DFT results

With r2SCAN-D4//ωB97X-D3(BJ), we obtain for the gas-phase dissociative ionization e⁻ + InMe2(iPr) → InMe2⁺ + iPr + 2 e⁻ (remark: not checked against measurements) a thermochemical threshold energy at 0 K of 7.85 eV.
Calculations on Cr on Si's site in diamond cubic Si (Fd-3m) (neutral, 2 unpaired electrons) with HSE06 (partly with r2SCAN force constants) + T-matrix and Boltzmann transport (remark: the same calculation in r2SCAN missed its lab check; leaves out scattering by the defect's spin or reorientation; from a small supercell, whose images affect the defect strongly) yield a lattice thermal conductivity at 300 K (1e17 defects/cm³) of 173 W/(m K), a lattice thermal conductivity at 300 K (1e18 defects/cm³) of 168 W/(m K), a lattice thermal conductivity at 300 K (1e19 defects/cm³) of 143 W/(m K), a lattice thermal conductivity at 300 K (1e20 defects/cm³) of 83.2 W/(m K) and a lattice thermal conductivity at 300 K (1e21 defects/cm³) of 31.3 W/(m K).
With ωB97X-D3(BJ), we obtain for an intermediate of the gas-phase ligand exchange InCp + AlH3 → InH + AlH2Cp (singlet, with both the old and the new bonds) a In-C distance (bond that the reaction breaks) of 2.89 Å, a In-C Mayer bond order (bond that the reaction breaks) of 0.32, a Al-H distance (bond that the reaction breaks) of 1.66 Å, a Al-H Mayer bond order (bond that the reaction breaks) of 0.69, a In-H distance (bond that the reaction forms) of 2.16 Å and a In-H Mayer bond order (bond that the reaction forms) of 0.27.
With scalar-relativistic MP2, we obtain for a single gas-phase pair of neutral Be and Zr atoms (lowest electronic state found, spin-unrestricted) (remark: unlike r2SCAN's) a net number of unpaired spins (0.1 Å apart) of 2, a net number of unpaired spins (0.2 Å apart) of 2, a net number of unpaired spins (0.4 Å apart) of 0.00, a net number of unpaired spins (1.8 Å apart) of 0.00 and a net number of unpaired spins (2 Å apart) of 2.
With r2SCAN meta-GGA, we obtain for Pd2Tl (Pnma, no. 62) (axes b < a < c) a lattice constant a of 5.817 Å, a lattice constant b of 4.230 Å and a lattice constant c of 8.472 Å.
Calculations on the dissociation of adsorbed O2 into 2 O adatoms on Rh(111) with CH2CHCH2 preadsorbed at 2.0 nm⁻² (1.01 nm² cell) with optB88-vdW//rev-vdW-DF2 (remark: the same calculation in rev-vdW-DF2 missed its lab check on clean surfaces' barriers) yield an activation barrier from the adsorbed reactant of 0.05 eV and a reverse activation barrier from the separately adsorbed products of 2.72 eV.
With one-shot HSE06 on r2SCAN+rVV10 orbitals and geometries, we obtain for an M-phase (P21/c) ZrO2 (010) film with 6 layers of metal ions and vacuum on both sides (with 2 HF taken up on each face per 27 Å² cell) (remark: not checked against measurements; sensitive to the arrangement of H; the k-mesh can miss a band edge) an electron affinity (from the bulk band edge, mean of both faces) of 3.02 eV.
With optB88-vdW//rev-vdW-DF2, we obtain for CH2NH2(ads) → CH2NH(ads) + H(ads) on Al-terminated γ-TiAl(110) (remark: the same calculation in rev-vdW-DF2 missed its lab check) an activation barrier from the adsorbed reactant of 1.04 eV.
Calculations on a single gas-phase pair of neutral Al and K atoms (lowest electronic state found, relative to the separate atoms) with scalar-relativistic CCSD(T) (remark: not checked against measurements) yield an interaction energy (0.4 Å apart) of 1166.3 eV, an interaction energy (0.45 Å apart) of 845.0 eV, an interaction energy (0.5 Å apart) of 624.6 eV, an interaction energy (0.6 Å apart) of 366.4 eV, an interaction energy (0.7 Å apart) of 234.1 eV and an interaction energy (0.8 Å apart) of 160.1 eV.
With r2SCAN meta-GGA, we obtain for an O atom (neighbours Zn at 1.95 Å (which has 4 O), Zn at 1.96 Å (5 O), In at 2.14 Å (4 O), In at 2.62 Å (6 O); 2.73 Å from the defect) at interstitial H (charge -1; as H on metal; nearest metals In at 1.8 Å, Zn at 2.3 Å, Zn at 2.6 Å, Zn at 2.7 Å and In at 3.2 Å) in amorphous oxide of In and Zn in the atomic ratio 1:1 (remark: not checked against measurements; a learned potential made the glass; usually not the lowest form at this charge; without the cell's charged background, about 0.2 eV higher per unit of positive charge; with the core hole its sign may differ) an initial-state O 1s binding-energy shift (relative to its element's mean in the defect-free film) of -0.32 eV and an initial-state O 1s binding-energy shift (relative to the same atom without the defect) of -0.70 eV.
Calculations on a (001) slab in vacuum with 6 cation layers cleaved from bulk θ-Al2O3 (space group C2/m) (indexed on a 11.8 × 2.9 × 5.6 Å cell, 2×1 cell, with 1 H2O taken up on each face per 34 Å² cell) with r2SCAN+rVV10 (remark: not checked against measurements) yield an effective coordination number in cation layer 1 (counted from the surface, mean of both faces) of 4.8, an effective coordination number in cation layer 2 (counted from the surface, mean of both faces) of 4.9 and an effective coordination number in cation layer 3 (counted from the surface, mean of both faces) of 4.9.
Calculations on MoCl5 adsorbed on a full inhibitor layer of 3-hexyne (bound by hexyne → C6H9* + ½ H2; 3.4 per nm²) on bare Co(0001) (1.47 nm² cell) with transition-state theory on optB88-vdW//r2SCAN+rVV10 (remark: not checked against measurements; each molecule is taken to wait as the bound ion; the adsorbed precursor is ionized, so this holds only at about one per cell; with estimated vibrations) yield a Arrhenius activation energy of molecular desorption (400 °C) of 1.48 eV, a log10 of the rate constant of molecular desorption in s⁻¹ (250 °C) of 2.6, a log10 of the rate constant of molecular desorption in s⁻¹ (400 °C) of 5.8 and a log10 of the rate constant of molecular desorption in s⁻¹ (550 °C) of 7.8.
With one-shot HSE06 on r2SCAN+rVV10 orbitals and geometries, we obtain for a freestanding HfO2 membrane with (011) faces and 12 cation layers, derived from the antipolar orthorhombic Pbca polymorph (indexed on a 10.0 × 5.2 × 5.0 Å cell, bare) (remark: not checked against measurements; the k-mesh can miss a band edge) an electron affinity (from the bulk band edge, mean of both faces) of 1.65 eV.
Calculations on one CO2 molecule in hydrogenated amorphous silicon, with 10% H (modelled as H12Si108) (at one cell's lowest site, centred 2.11 Å from the nearest atom of the undisturbed glass, closest contact O to H 2.26 Å) with r2SCAN on r2SCAN+rVV10 geometries (remark: not checked against measurements; a learned potential made the glass; for the intact gas, which may also react with the glass) yield a solution energy (from the free gas, negative if bound) of 0.43 eV.
With r2SCAN meta-GGA, we obtain for a Ni_i center in c-boron nitride (neutral) (remark: rough, as a distortion around the defect is nearly unstable) a stretching force constant between Ni and N (the nearest N) of 34.5 eV/Å², a stretching force constant between Ni and N (the 2nd nearest N) of 22.9 eV/Å², a stretching force constant between Ni and B (the 2 nearest B) of 14.6 eV/Å², a stretching force constant between Ni and N (the 3rd nearest N) of 19.2 eV/Å², a stretching force constant between Ni and N (the 4th nearest N) of 11.1 eV/Å² and a stretching force constant between Ni and B (the 3rd nearest B) of 6.6 eV/Å².
With r2SCAN+rVV10//rev-vdW-DF2, we obtain for the reaction Al(hfac)(CH3)2* → Al(hfac)(CH3)* + CH3* on Ru(0001) (hfac: hexafluoroacetylacetonate) (remark: the same calculation in rev-vdW-DF2 missed its lab check) an activation barrier from the adsorbed reactant of 0.12 eV and an energy of the transition state relative to the gas-phase reactant of -3.39 eV.
Calculations on CO/graphene (one molecule, free-standing sheet, one C6 ring missing, 6 rim C replaced by N) (at the transition state for passing through) with r2SCAN+rVV10 yield a widening of the opening (mean in-plane move of the nearest atoms away from the guest) of 0.01 Å, a largest displacement of an atom of the sheet of 0.01 Å, a deformation energy of the sheet of 0.01 eV and a net spin moment of 0.00 μB.
With HSE06 + Boltzmann transport with a constant mean free path, we obtain for LuNiSi2 (Cmcm, no. 63) (r2SCAN structure, axes a < c < b) (remark: not checked against measurements) a transverse orbital magnetoresistance Δρ/ρ (averaged over three axes, with field times mean free path at 100 T nm) of 1.7 %, a transverse orbital magnetoresistance Δρ/ρ (averaged over three axes, with field times mean free path at 1000 T nm) of 42 %, a longitudinal orbital magnetoresistance Δρ/ρ (averaged over three axes, with field times mean free path at 100 T nm) of 0.75 % and a longitudinal orbital magnetoresistance Δρ/ρ (averaged over three axes, with field times mean free path at 1000 T nm) of 15 %.
With r2SCAN+rVV10, we obtain for one Mo atom on free-standing monolayer 1H-MoS2 with a vacancy of one Mo and all its six S neighbours (where it lands) (remark: this method missed its lab check) a distance from the sheet's mid-plane of 0.51 Å.
With ωB97M-V//ωB97X-D3(BJ), we obtain for gaseous CH2tBu (name: neopentyl radical) an adiabatic electron affinity of 0.12 eV.
Calculations on the aqueous-phase reaction of F⁻ with SiH3–OSiH3 (HSQ cluster model) that breaks the Si–O bond (3 further explicit waters, etchant at 1 mol/L, associative path) with B3LYP-D4/C-PCM (remark: this method missed its lab check; rough, as its top isn't a saddle) yield a Gibbs energy rise at 25 °C (between the two points that set ωB97M-V's barrier) of 77.8 kJ/mol.
Calculations on Ta-doped polar orthorhombic (Pca2_1) ZrO2 with Ta on 12.5% of the cation sites and compensating vacancies on 3.12% of the cation sites (stress-free, one quasi-random Zr27Ta4O64 cell, uniform polarization reversal through the tetragonal structure) with HSE06 on r2SCAN+rVV10 geometries (remark: not checked against measurements) yield a switching barrier of 35.5 meV per formula unit.
Calculations on tungsten aluminum boride (Cmcm, no. 63) ((101) top surface, current in that plane and perpendicular to [10-1], single crystal with fully diffuse surfaces) with r2SCAN + a Boltzmann size-effect model (remark: not checked against measurements; its bulk resistivity comes from a calculation that missed its lab check) yield a square-wire resistivity at 295 K (5 nm wide) of 198 μΩ cm, a square-wire resistivity at 295 K (10 nm wide) of 127 μΩ cm and a square-wire resistivity at 295 K (20 nm wide) of 90.5 μΩ cm.
With RPBE + Boltzmann transport, we obtain for ZrNi2Si2 (I4/mmm, no. 139) (remark: the same calculation in r2SCAN missed its lab check) a phonon-limited resistivity at 295 K (along a) of 17.1 μΩ cm, a phonon-limited resistivity at 295 K (along c) of 9.35 μΩ cm and a phonon-limited resistivity at 295 K (averaged over directions) of 13.4 μΩ cm.
With (RPA+rSE)@PBEsol//r2SCAN+rVV10, we obtain for the reaction O(surface) + 2 HF(g) → 2 F(surface) + H2O(g) on originally bare (010) face of alpha-MoO3 with 0.8 oxygen atoms removed per square nanometer and 2 F put in place of each (1.29 nm² cell) (remark: not checked against measurements; rSE may overbind here; the slab may be too thin) a mean reaction energy (from zero up to this coverage) of 0.00 eV.
Calculations on a Li_In center in indium gallium zinc oxide (R3m, no. 160) with r2SCAN meta-GGA (remark: this charge state isn't settled) yield a local moment on the Li atom (charge +1, in its PAW sphere) of 0.00 μB.
With scalar-relativistic CCSD(T), we obtain for an isolated pair of neutral Ne and Mn atoms (lowest electronic state found, relative to the separate atoms) (remark: not checked against measurements) an interaction energy (1.5 Å apart) of 5.525 eV, an interaction energy (1.6 Å apart) of 3.723 eV, an interaction energy (1.8 Å apart) of 1.862 eV, an interaction energy (2 Å apart) of 1.050 eV, an interaction energy (2.2 Å apart) of 0.638 eV and an interaction energy (2.4 Å apart) of 0.397 eV.
With ωB97M-V//ωB97X-D3(BJ), we obtain for the gas-phase dissociation HfEtCl3⁺ → HfCl3⁺ + C2H5 (remark: not checked against measurements) a dissociation energy at 0 K of 1.88 eV.
Calculations on gaseous PbF4 (name: lead tetrafluoride) with B2GP-PLYP-D3(BJ)//ωB97X-D3(BJ) (remark: not checked against measurements; spin-contaminated) yield a vertical ionization energy of 15.09 eV.
Calculations on the aqueous cleavage of the Al-O bond of Al(OH)2(H2O)-OSi(OH)3 (a cluster model of a silicate of Al) by water (helped by NH3) (3 further explicit waters, etchant at 1 mol/L, hydrolysis) with PBE0-D3(BJ)/SMD//B3LYP-D4 (remark: this method missed its lab check; the change with temperature is unreliable; the metal has fewer neighbors than in many solids, so may react far more easily than its film; the metal may hold too few waters; ωB97M-V's barriers on metals are below measured ones; forms with a further bridge, which can be much lower, were left out) yield a log10 of the Eyring rate per bond in s⁻¹ (80 °C, 1 mol/L of etchant) of 0.3.
With transition-state theory on PBEsol with r2SCAN+rVV10's prefactor, we obtain for a single Ru adatom on the Mo(110) surface alloy with 25 at.% Sb in the outermost layer (remark: not checked against measurements; the adatom is partly embedded, or the surface buckles under it; the added element's arrangement is assumed; the prefactor is assumed, and may be tenfold off) a rate per path of exchange with a surface atom (25 °C) of 3.1e+07 s⁻¹, a rate per path of exchange with a surface atom (100 °C) of 2.9e+08 s⁻¹, a rate per path of exchange with a surface atom (250 °C) of 3.6e+09 s⁻¹ and a rate per path of exchange with a surface atom (400 °C) of 1.5e+10 s⁻¹.
With RPBE + transition-state theory with r2SCAN vibrations, we obtain for a Ca_i center in Al4Ca (I4/mmm, no. 139) (remark: the same calculation in r2SCAN missed its lab check on diffusion in compounds; a lower path may exist) a log10 of the defect's own diffusion coefficient in cm²/s at 300 °C (in the basal plane) of -9.7.